Calculated properties

When O substituting for N (site 1 of 2) in Al6N2P3As (Cm) (1 in 6) is calculated with HSE06, the computed energy gap between occupied and unoccupied states is 0.527 eV, the net spin magnetic moment per cell is 1 Bohr magnetons and the largest atomic spin magnetic moment is 0.099 Bohr magnetons. When Ag replacing Hg in HgZn3Se4 (P3m1) (1 in 4) is calculated with r2SCANh, the computed energy gap between occupied and unoccupied states is 0.000 eV. When In substituting for Ge in SnGeSi6 (Amm2) (1 in 4) is calculated with SOGGA, the computed energy gap between occupied and unoccupied states is 0.000 eV. When a neutral Cu-on-Ge antisite in Cu2CdGeSe4 (Pc) (32-atom cell) is calculated with LDA, the computed energy gap between occupied and unoccupied states is 0.000 eV. We ran HSE06 on K2UF6 (P-62m) and found that its computed energy gap between occupied and unoccupied states is 3.490 eV and its largest atomic spin magnetic moment is 1.699 Bohr magnetons. When neutral antisite As on the Al sublattice (site 1 of 5) in GaAl5As5Sb (P3m1) (48-atom cell) is calculated with LDA, the computed energy gap between occupied and unoccupied states is 0.000 eV. When HfTiB4 (I-4m2) is calculated with LDA, the computed energy gap between occupied and unoccupied states is 0.000 eV. When a neutral vacant Si site (site 2 of 7) in SnGe4Si7 (P3m1) (36-atom cell) is calculated with HSE06 (remark: doubtful: the moment doesn't fit the electron count, so bands are partly filled on this k-mesh), the computed energy gap between occupied and unoccupied states is 0.000 eV, the net spin magnetic moment per cell is 1 Bohr magnetons and the largest atomic spin magnetic moment is 0.136 Bohr magnetons. When P replacing O in Sr2OBr2 (Ibam) (1 in 6) is calculated with DSH, the computed energy gap between occupied and unoccupied states is 2.898 eV and the net spin magnetic moment per cell is 1 Bohr magnetons. We ran SCAN+rVV10 on a neutral Sb vacancy (site 3 of 3) in InAl3PSb3 (Pmm2) (32-atom cell) and found that its computed energy gap between occupied and unoccupied states is 0.000 eV. We ran HSE06 on Ga8PAs4Sb3 (R3m) and found that its computed energy gap between occupied and unoccupied states is 0.121 eV. When a neutral Te-on-Se antisite (site 3 of 3) in Pb6Se5Te (Pmmm) (24-atom cell) is calculated with PBEsol, the computed energy gap between occupied and unoccupied states is 0.093 eV. We ran HSE06 on Ge replacing P (site 3 of 3) in In4P2AsSb (Pmm2) (1 in 8) and found that its computed energy gap between occupied and unoccupied states is 0.000 eV. When P replacing O (4-fold site) in Ca2SnO4 (Pbam) (1 in 16) is calculated with AM05, the computed energy gap between occupied and unoccupied states is 0.054 eV. When a neutral vacant Ge site in GeSi5 (P63mc) (48-atom cell) is calculated with HSE06 (remark: doubtful: the cells may differ in a second way, such as a distortion that only some of them made, so their differences needn't come from the stated change), the computed energy gap between occupied and unoccupied states is 0.000 eV. We ran HSE03 on Si substituting for P (site 2 of 2) in P2WO8 (C2/m) (1 in 8) and found that its computed energy gap between occupied and unoccupied states is 1.994 eV, its net spin magnetic moment per cell is 1 Bohr magnetons and its largest atomic spin magnetic moment is 0.456 Bohr magnetons. We ran r2SCAN on Cl replacing C (site 3 of 8) in 24R-SiC (3.12% Cl) and found that its computed energy gap between occupied and unoccupied states is 0.000 eV. When a neutral Si vacancy (site 3 of 9) in SnGe2Si13 (Cm) (32-atom cell) is calculated with r2SCAN, the computed energy gap between occupied and unoccupied states is 0.000 eV. We ran LDA on Sb replacing S (site 2 of 10) in AgZn3InS5 (P1) (1 in 20) and found that its computed energy gap between occupied and unoccupied states is 0.072 eV. When Mo replacing Si in cubic perovskite SrSiO3 (1 in 8) is calculated with PBEsol, the computed energy gap between occupied and unoccupied states is 0.000 eV. We ran LDA on S replacing N (site 2 of 3) in In4N3P (Pm) (1 in 12) and found that its computed energy gap between occupied and unoccupied states is 0.000 eV. When Rh substituting for Sn in chalcopyrite CdSnAs2 (I-42d) (1 in 8) is calculated with N12, the computed energy gap between occupied and unoccupied states is 0.000 eV. When Ga3AlAs2Sb2 (C2) is calculated with PBEsol, the computed energy gap between occupied and unoccupied states is 0.000 eV. We ran SOGGA on a neutral vacant P site (site 1 of 6) in GaB2P3 (Cm) (24-atom cell) (remark: doubtful: the moment doesn't fit the electron count, so bands are partly filled on this k-mesh) and found that its computed energy gap between occupied and unoccupied states is 0.000 eV. We ran PBEsol+U+SOC on Be replacing Pb in B1 PbSe (1 in 16) and found that its computed energy gap between occupied and unoccupied states is 0.076 eV. We ran HSE06 on neutral antisite In on the Ti sublattice in Hf2TiInN (P4/mmm) (30-atom cell) and found that its computed energy gap between occupied and unoccupied states is 0.000 eV. We ran r2SCAN on neutral antisite Sn on the Se sublattice (site 2 of 3) in Pb3SnSe4 (Pmn21) (32-atom cell) and found that its computed energy gap between occupied and unoccupied states is 0.000 eV. When Zn replacing Ge (site 1 of 2) in alpha-Ge3N4 (1 in 12) is calculated with HISS, the computed energy gap between occupied and unoccupied states is 2.209 eV, the net spin magnetic moment per cell is 2 Bohr magnetons and the largest atomic spin magnetic moment is 0.704 Bohr magnetons. We ran PBEsol on Sn replacing In (site 2 of 3) in In3AlN3As (Pm) (under +2.4% of biaxial strain in the (100) plane (on the ordered crystal's own axes), 8.33% Sn) and found that its computed energy gap between occupied and unoccupied states is 0.000 eV. When neutral antisite As on the Zn sublattice in FrZnAs (P63/mmc) (24-atom cell) is calculated with HSE06 (remark: doubtful: the moment doesn't fit the electron count, so bands are partly filled on this k-mesh), the computed energy gap between occupied and unoccupied states is 0.000 eV, the net spin magnetic moment per cell is 0.500 Bohr magnetons and the largest atomic spin magnetic moment is 0.060 Bohr magnetons. We ran MS-B86bl on Se replacing P (8-fold site) in CsZn4P3 (P4/mmm) (1 in 12) and found that its computed energy gap between occupied and unoccupied states is 0.000 eV. When Sc replacing Y in La5Y3Sb8 (R-3m) (1 in 6) is calculated with HSE06, the computed energy gap between occupied and unoccupied states is 0.000 eV.